{"compound": "La2WN4", "space_group": "No. 70", "method": "PET-MAD-S 1.6+D3(BJ) (machine-learned potential)", "G_VRH [GPa]": 36.25, "polycrystalline Young's modulus (Hill) [GPa]": 99.22, "Poisson's ratio (Voigt–Reuss–Hill average)": 0.368, "longitudinal sound velocity vl (polycrystalline) [km/s]": 4.878, "polycrystalline shear wave velocity [km/s]": 2.227, "Debye temperature from elastic wave velocities [K]": 291.8}
{"compound": "Sc4Rh2CoPd", "space_group": "No. 166", "method": "PET-OMat-S (machine-learned potential)", "G_VRH [GPa]": 42.34, "polycrystalline Young's modulus (Hill) [GPa]": 113.7, "elastic constant C11 [GPa]": 181.2, "elastic constant C12 [GPa]": 93.88, "elastic constant C13 [GPa]": 87.41, "elastic constant C33 [GPa]": 188.2}
{"compound": "MgHfAs2", "space_group": "No. 166", "method": "PET-OMat-S (machine-learned potential)", "G_VRH [GPa]": 45.08, "polycrystalline Young's modulus (Hill) [GPa]": 113.4, "elastic constant C11 [GPa]": 144.4, "elastic constant C12 [GPa]": 39.38, "elastic constant C13 [GPa]": 51.65, "elastic constant C33 [GPa]": 127.2}
{"compound": "H4NF-III", "method": "HSE06", "G_VRH [GPa]": 20.05, "polycrystalline Young's modulus (Hill) [GPa]": 52.80, "elastic constant C11 [GPa]": 88.79, "elastic constant C12 [GPa]": 27.58, "elastic constant C44 [GPa]": 15.01, "Poisson's ratio (Voigt–Reuss–Hill average)": 0.317}
{"compound": "Na4In4As3P", "space_group": "P1", "method": "PBEsol", "G_VRH [GPa]": 13.66, "polycrystalline Young's modulus (Hill) [GPa]": 35.74, "ω_max(Γ) of the simulation cell [cm⁻¹]": 261.2, "formation energy referenced to the C2/m phases of NaInP and NaInAs [meV/atom]": 1.002, "Poisson's ratio (Voigt–Reuss–Hill average)": 0.308, "longitudinal sound velocity vl (polycrystalline) [km/s]": 3.395}
{"compound": "Ti2V2W3", "space_group": "No. 166", "method": "PET-OMat-S (machine-learned potential)", "G_VRH [GPa]": 43.26, "polycrystalline Young's modulus (Hill) [GPa]": 120.9, "elastic constant C11 [GPa]": 251.2, "elastic constant C12 [GPa]": 164.6, "elastic constant C13 [GPa]": 169.1, "elastic constant C33 [GPa]": 249.1}
{"compound": "Be4Sn4P6BiSb", "space_group": "P1", "method": "PET-OMat-S (machine-learned potential)", "G_VRH [GPa]": 40.12, "polycrystalline Young's modulus (Hill) [GPa]": 98.84, "ω_max(Γ) of the simulation cell [cm⁻¹]": 554.2, "formation energy referenced to the C2 phases of Be2Sn2P3Sb and Be2Sn2P3Bi [meV/atom]": 0.498, "Poisson's ratio (Voigt–Reuss–Hill average)": 0.232, "longitudinal sound velocity vl (polycrystalline) [km/s]": 4.897}
{"compound": "CaPt3PdB", "space_group": "No. 191", "method": "PET-OMat-S (machine-learned potential)", "G_VRH [GPa]": 58.05, "polycrystalline Young's modulus (Hill) [GPa]": 154.2, "elastic constant C11 [GPa]": 238.5, "elastic constant C12 [GPa]": 99.65, "elastic constant C13 [GPa]": 100.9, "elastic constant C33 [GPa]": 267.3}
{"compound": "ordered In2.5Ga0.5AlNP3", "space_group": "No. 8", "method": "PET-OMAD-S (machine-learned potential)", "G_VRH [GPa]": 36.62, "polycrystalline Young's modulus (Hill) [GPa]": 95.44, "ω_max(Γ) of the simulation cell [cm⁻¹]": 561.1, "formation energy referenced to the R3m phases of Ga3AlNP3 and In3AlNP3 [meV/atom]": -22.57, "Poisson's ratio (Voigt–Reuss–Hill average)": 0.303, "estimated Vickers hardness (empirical correlation) [GPa]": 5.530}
{"compound": "AuCu3In", "space_group": "Imma", "method": "PET-MAD-S 1.6 (machine-learned potential)", "G_VRH [GPa]": 37.17, "polycrystalline Young's modulus (Hill) [GPa]": 100.7, "Poisson's ratio (Voigt–Reuss–Hill average)": 0.355, "longitudinal sound velocity vl (polycrystalline) [km/s]": 3.811, "polycrystalline shear wave velocity [km/s]": 1.809, "Debye temperature from elastic wave velocities [K]": 247.4}
{"compound": "Co3Pd2", "space_group": "No. 156", "method": "MACE-MPA-0 (machine-learned potential)", "G_VRH [GPa]": 74.01, "polycrystalline Young's modulus (Hill) [GPa]": 194.8, "elastic constant C11 [GPa]": 289.2, "elastic constant C12 [GPa]": 139.9, "elastic constant C13 [GPa]": 102.1, "elastic constant C33 [GPa]": 323.8}
{"compound": "AgCuIn2Te4", "space_group": "I-42m", "method": "PET-OMat-S (machine-learned potential)", "G_VRH [GPa]": 15.39, "polycrystalline Young's modulus (Hill) [GPa]": 40.90, "elastic constant C11 [GPa]": 52.76, "elastic constant C12 [GPa]": 34.22, "elastic constant C13 [GPa]": 33.35, "elastic constant C33 [GPa]": 50.88}